First-principles data

With r2SCAN meta-GGA, we obtain for B4 Fe2 Zr1 (#71) (on the lattice of TaFe2B4) a density of states within about 0.2 eV of the Fermi energy of 0.577 states/eV per atom, a spin polarization near EF of -62.42 % and a maximum site-projected spin moment of 1.595 Bohr magnetons.
With LAK, we obtain for Ag3 Cu4 Sn3 (#156) (remark: doubtful) a density of states within about 0.2 eV of the Fermi energy of 0.344 states/eV per atom.
With r2SCAN-L, we obtain for Sn2MnReO6 (Fm-3m) (on the lattice of Pb2MnReO6) a density of states within about 0.2 eV of the Fermi energy of 0.729 states/eV per atom, a spin polarization near EF of 50.20 % and a maximum site-projected spin moment of 3.622 Bohr magnetons.
With AM05, we obtain for V2Pt3 (Cmcm) a density of states within about 0.2 eV of the Fermi energy of 1.025 states/eV per atom.
Calculations on Fe1 Nd3 Sn1 (#221) with MVS (remark: doubtful) yield a density of states within about 0.2 eV of the Fermi energy of 0.865 states/eV per atom, a spin polarization near EF of 65.49 % and a maximum site-projected spin moment of 3.216 Bohr magnetons.
Calculations on YLuBi2 (P4/mmm) (on the lattice of YUBi2) with LDA (VWN) yield a density of states within about 0.2 eV of the Fermi energy of 0.141 states/eV per atom.
With PBEsol+SOC, we obtain for Al1 Co3 Ta2 (#123) a density of states within about 0.2 eV of the Fermi energy of 0.909 states/eV per atom.
With HSE06 hybrid DFT, we obtain for carbon diselenide (#164) a density of states within about 0.2 eV of the Fermi energy of 0.480 states/eV per atom and a Fermi velocity averaged over the Fermi surface of 7.470 10⁵ m/s.
Calculations on Cd2 Cu1 Pd5 (#139) with WC yield a density of states within about 0.2 eV of the Fermi energy of 0.622 states/eV per atom.
With optB88-vdW, we obtain for Ge2 Ni1 Si2 Zr3 (#25) (at 20 GPa) a density of states within about 0.2 eV of the Fermi energy of 0.374 states/eV per atom.
Calculations on Ni1 Rh1 V2 (#123) with optB88-vdW yield a density of states within about 0.2 eV of the Fermi energy of 1.171 states/eV per atom and a Fermi velocity averaged over the Fermi surface of 3.152 10⁵ m/s.
With DFT (PBEsol), we obtain for Mo1 N4 Zr4 (#87) (+1.5% biaxial strain in the (001) plane) a density of states within about 0.2 eV of the Fermi energy of 0.271 states/eV per atom, a strain energy per atom of 10.13 meV per atom and a half-trace of the in-plane stress tensor (compression negative) of 8.464 GPa.
With r2SCAN meta-GGA, we obtain for Sc2Ti3N4 (P-3m1) a density of states within about 0.2 eV of the Fermi energy of 0.411 states/eV per atom.
With r2SCAN meta-GGA, we obtain for Ti4AuC2As (P-6m2) (+4.5% uniaxial strain along [11-20]) a density of states within about 0.2 eV of the Fermi energy of 0.656 states/eV per atom, a strain energy per atom of 14.52 meV per atom and an axial stress under uniaxial loading (tensile positive) of 7.896 GPa.
With HSE06 hybrid DFT, we obtain for TiGe2 (I4/mmm) a density of states within about 0.2 eV of the Fermi energy of 0.701 states/eV per atom and a Fermi velocity averaged over the Fermi surface of 5.471 10⁵ m/s.
With DFT-LDA, we obtain for B2 cobalt aluminide a density of states within about 0.2 eV of the Fermi energy of 0.464 states/eV per atom, a Fermi velocity averaged over the Fermi surface of 3.228 10⁵ m/s and an E − E(P213) of -178.3 meV per atom.
With r2SCAN meta-GGA, we obtain for titanium monoboride (#62) (+1.5% uniaxial strain along [100]) a density of states within about 0.2 eV of the Fermi energy of 0.458 states/eV per atom, a strain energy per atom of 2.895 meV per atom and an axial stress under uniaxial loading (tensile positive) of 5.886 GPa.
Calculations on 3R-tantalum carbosulfide (+3% biaxial strain in the (0001) plane, other dimensions held) with r2SCAN+D3(BJ) yield a density of states within about 0.2 eV of the Fermi energy of 0.274 states/eV per atom, a strain energy per atom of 30.99 meV per atom and a half-trace of the in-plane stress tensor (compression negative) of 9.960 GPa.
With DFT-LDA, we obtain for HfIr5Al4 (P4/mmm) (+1.5% uniaxial strain along [001]) a density of states within about 0.2 eV of the Fermi energy of 0.227 states/eV per atom.
Calculations on Hf4 N1 (#64) (at 10 GPa) with MS-PBEl yield a density of states within about 0.2 eV of the Fermi energy of 0.586 states/eV per atom.
Calculations on Al5 Co2 Ir2 Pt1 (#12) with DFT (PBEsol) yield a density of states within about 0.2 eV of the Fermi energy of 0.324 states/eV per atom.
With WC, we obtain for B1 Ni4 Pb1 (#123) a density of states within about 0.2 eV of the Fermi energy of 0.657 states/eV per atom.
With HSE06 hybrid DFT, we obtain for SbB4P5 (R3m) a density of states within about 0.2 eV of the Fermi energy of 0.080 states/eV per atom.
With DFT (PBEsol), we obtain for Ta2Nb2C5 (Cm) (+1.2% biaxial strain in the (001) plane) a density of states within about 0.2 eV of the Fermi energy of 0.416 states/eV per atom, a strain energy per atom of 5.296 meV per atom and a half-trace of the in-plane stress tensor (compression negative) of 6.457 GPa.
Calculations on Au4 Pt1 Zn4 (#139) with r2SCAN meta-GGA yield a density of states within about 0.2 eV of the Fermi energy of 0.316 states/eV per atom.
Calculations on Au1 Eu1 (#63) (+0.8% biaxial strain in the (001) plane) with DFT (PBEsol) yield a density of states within about 0.2 eV of the Fermi energy of 2.277 states/eV per atom, a Fermi velocity averaged over the Fermi surface of 1.440 10⁵ m/s, a spin polarization near EF of 75.30 %, a maximum site-projected spin moment of 6.578 Bohr magnetons, a strain energy per atom of 0.396 meV per atom and a half-trace of the in-plane stress tensor (compression negative) of 0.507 GPa.
Calculations on Cu1 Ni1 Pd1 Si3 Y3 (#174) (+2.4% biaxial strain in the (0001) plane, other dimensions held) with r2SCAN+rVV10 yield a density of states within about 0.2 eV of the Fermi energy of 0.291 states/eV per atom, a strain energy per atom of 14.32 meV per atom and a half-trace of the in-plane stress tensor (compression negative) of 5.165 GPa.
With HSE06 hybrid DFT, we obtain for Au5NiP (P4/mmm) a density of states within about 0.2 eV of the Fermi energy of 0.391 states/eV per atom.
With DFT-LDA, we obtain for Mo4 Ta1 Zr1 (#65) a density of states within about 0.2 eV of the Fermi energy of 0.541 states/eV per atom.
With r2SCAN meta-GGA, we obtain for RbAgBr3 (I4/m) (+3% uniaxial strain along [100], other dimensions held) a density of states within about 0.2 eV of the Fermi energy of 0.209 states/eV per atom.
With r2SCAN meta-GGA, we obtain for Mo1 Nb1 (#65) a density of states within about 0.2 eV of the Fermi energy of 0.608 states/eV per atom, a Fermi velocity averaged over the Fermi surface of 7.701 10⁵ m/s and an E − E(Imm2) of 18.97 meV per atom.
With DFT-LDA, we obtain for Co3 Ni4 (#12) a density of states within about 0.2 eV of the Fermi energy of 1.159 states/eV per atom, a spin polarization near EF of -71.42 % and a maximum site-projected spin moment of 1.598 Bohr magnetons.